Computed values

Q: What does a mean-field microkinetic model on rev-vdW-DF2 (worse than guessing on published processes) give for thermal ALD of Ru on Ru(0001) from Ru(chd)(CO)3, then CH3CH2I, then H2 (doses: 10 Pa for 2 s then 100 Pa for 10 s then 100 Pa for 10 s, with 5 s purges, chd: 1,3-cyclohexadiene) (remark: this model missed its lab check; the model has no sink for the precursor's carbon, so any that stays limits growth; by-products leave only because the model's crowding weakens their binding; unlimited, CVD-like growth from an endless supply of gas, with solid C favoured)?
A: The net number of Ru atoms deposited per unit area per cycle at 100 °C is 0.79 atoms/nm², the net number of Ru atoms deposited per unit area per cycle at 200 °C is 6.7 atoms/nm², the net number of Ru atoms deposited per unit area per cycle at 300 °C is 1200 atoms/nm² and the net number of Ru atoms deposited per unit area per cycle at 400 °C is 120000 atoms/nm².